Calculated properties

compound & space group & system & theory & result \\
\hline
InCrO$_{3}$ & R$\bar{3}$ & - & r2SCAN meta-GGA & volumetric mass density 6.38 g/cc; energy relative to competing phases 49 meV atom⁻¹; cohesive energy per atom 4.98 eV per atom \\
HgGaAsCl$_{2}$ & Fddd & wavelength: 355, thickness: 2000, diameter: 80, bias: 5, gap: HSE06, bands: semilocal & a photodiode's simulation (drift-diffusion, with HSE06's gap and AMSET on r²SCAN's bands) & photodiode 3 dB bandwidth 3.52 GHz; photodiode quantum efficiency (QE) at 355 nm 100 %; η × f$_{3dB}$ 3.52 GHz; saturation photocurrent per unit area 239.8 A/cm² \\